InLiO [P4/mmm] was studied in DFT (LDA) (remark: without LO-TO splitting), where its highest zone-center phonon frequency equals 388 cm⁻¹.
ordered Mg₀.₅Zn₀.₅O [R3̄m] (+1% uniaxial strain along [11-20]) was studied in rigid-ion Morse (force field), where its lowest optical phonon at the zone centre (negative if imaginary) equals 119.4 cm⁻¹.
GeBi₂In₂S₇ [P3̄m1] was studied in rev-vdW-DF2, where its density equals 5.549 g/cm³, its mean distance to the nearest neighbour equals 2.684 Å, its lattice constant a equals 3.915 Å, its lattice constant c equals 21.30 Å and its mean distance from the S site to its first shell of neighbours equals 2.765 Å.
Cs₂Pb₂Br₃I₃ [Cmmm] (-0.75% biaxial strain in the (010) plane) was studied in DFT-PBEsol, where its longest distance from Br to its first shell of neighbours equals 2.966 Å and its strain normal to the (010) plane equals 0.165 %.
Within DFT-PBEsol, Sc₂Pt₈SnSb [R3m] (at 3 GPa) is found to have a volume of 17.1 Å³ per atom.
K₄AgAuSbAs [Cm] (+0.75% biaxial strain in the (001) plane) was studied in DFT-PBEsol, where its longest distance from Ag to its first shell of neighbours equals 2.670 Å and its strain normal to the (001) plane equals -0.643 %.
KLaSn2O6 [I-42m] was studied in DFT-PBEsol, where its mean electron effective mass equals 0.32 electron masses.
BiInGa₂O₆ [P3̄m1] was studied in DFT-PBEsol, where its volume equals 12.5 Å³ per atom.
LiNiTiO₄ [C2/c] was studied in PBE+U, where its formation energy equals -2.36 eV per atom.
ScYAl2N4 [Pm] was studied in PET-MAD-S 1.6 (machine-learned potential), where its bulk modulus equals 156 GPa.
Within DFT-PBE, ordered Ge₀.₅Si₀.₅O₂ [I4̄] (+2.25% biaxial strain in the (001) plane) is found to have a lowest optical phonon at the zone centre (negative if imaginary) of 137.7 cm⁻¹, a mean electronic relative permittivity of 2.439, a long-wavelength refractive index (mean over directions) of 1.562 and a birefringence (extraordinary less ordinary index) of 0.000.
AgCuSnSe₃ [Cm] (+0.75% uniaxial strain along [100]) was studied in DFT-PBEsol, where its density of states within about 0.2 eV of the Fermi level equals 0.091 states/eV per atom, its energy relative to the unstrained cell equals 0.243 meV/atom and its uniaxial stress, positive in tension equals 0.469 GPa.
Within PET-OMat-S (machine-learned potential), Si2GeN4 [P21/m] (+1.2% biaxial strain in the (100) plane) is found to have a volume of 11.5 Å³ per atom.
Al₄TeSeS₂ [P3m1] (+1.5% uniaxial strain along [1-100]) was studied in GW (G0W0@PBEsol), where its computed band gap equals 1.08 eV.
Within hybrid DFT (HSE06), CdCr₂S₄ thiospinel is found to have a computed band gap of 1.97 eV. As measured, it has an optical gap of 1.57 eV (spinel, optical measurements).
Within PET-OMat-S (machine-learned potential), In7Ga [Cmmm] is found to have a volume of 26.3 Å³ per atom.
CuGa5S8 [P-42m] was studied in PBE+D3(BJ) (remark: doubtful: it includes the strain energy of another functional's geometry), where its formation energy equals -0.75 eV per atom.
SrAl₂TiO₆ [R32] was studied in DFT-PBE, where its formation energy equals -2.80 eV per atom.
Within DFT-PBEsol, LiGaSe2 [Ima2] (remark: doubtful: the gap is so narrow that the bands may be inverted) is found to have a hole mass (harmonic mean over directions) of 0.444 m_e.
HfTi₃C₃N [R3m] (-1.5% biaxial strain in the (0001) plane, other dimensions held) was studied in DFT (LDA), where its density of states within about 0.2 eV of the Fermi level equals 0.180 states/eV per atom.
Within DFT (r2SCAN), YSc₂InN₄ [P4mm] (-0.75% biaxial strain in the (001) plane) is found to have a computed band gap of 0.79 eV.
Within MACE-MPA-0+D3(BJ) (machine-learned potential), In₂CrO₆ [P3̄1m] (+3% uniaxial strain along [0001], other dimensions held) is found to have an energy relative to the unstrained cell of 6.955 meV/atom and a uniaxial stress, positive in tension of 6.054 GPa.
Within AM05, chalcopyrite MgSiP₂ [I4̄2d] is found to have a computed smallest direct gap of 1.210 eV. In the lab, it shows a band gap of 2.03 eV (chalcopyrite, 298 K, pseudodirect, E perpendicular to c, photoconductivity).
RuPdSi₂ [Pmn2₁] was studied in MACE-MPA-0 (machine-learned potential), where its shear modulus (Hill average) equals 83.29 GPa and its Young's modulus (Hill average) equals 215.3 GPa.